Calculated properties

Al2Ga2Se4TeS (P1) was studied in PBEsol (remark: doubtful), where its electron effective mass equals 0.40 m_e.
Within HSE06, MgAlGaTe4 (C2) is found to have an electron effective mass of 0.47 m_e.
monoclinic O8 Sn3 Sr2 (C2/m, No. 12) was studied in N12, where its electron effective mass equals 0.38 m_e.
AgAl3As2Te2 (P-4m2) was studied in HISS, where its electron effective mass equals 0.37 m_e.
orthorhombic F1 Ga1 S1 (Pnnm, No. 58) was studied in rVV10, where its electron effective mass equals 0.31 m_e.
Within r2SCAN+D3(BJ), rhombohedral Ag1 I6 Na1 Te1 (R3, No. 146) (remark: doubtful) is found to have an electron effective mass of 2.60 m_e.
Within r2SCAN+D3(BJ), monoclinic ordered Mg0.5Cd0.5I2 (P2/m, No. 10) is found to have an electron effective mass of 0.40 m_e.
Within PBEsol, tetragonal ordered MgSe0.8Te0.2 (I-4m2, No. 119) is found to have an electron effective mass of 0.19 m_e.
Within TASK, orthorhombic ordered Ga0.2Al0.8N (Immm, No. 71) is found to have an electron effective mass of 0.65 m_e.
Within SOGGA, ZnCdN12 (P1) is found to have an electron effective mass of 1.11 m_e.
Within r²SCAN, monoclinic Cs3 O4 Rb1 Rh1 (Cm, No. 8) (remark: doubtful: two programs disagree under PBEsol) is found to have an electron effective mass of 3.46 m_e.
Within TM, monoclinic Al1 As3 B1 Ga1 (Pm, No. 6) is found to have an electron effective mass of 0.31 m_e.
Fr3K2AgP2 (R-3m) was studied in r²SCAN, where its electron effective mass equals 0.19 m_e.
orthorhombic B1 Ga2 N3 (Amm2, No. 38) was studied in HSE06, where its electron effective mass equals 0.44 m_e.
Li2AcBS4 (I-42m) was studied in r2SCAN+D3(BJ)-ATM, where its electron effective mass equals 0.44 m_e.
Within PBEsol, KRb2Ag3O6 (P2/m) is found to have an electron effective mass of 0.71 m_e.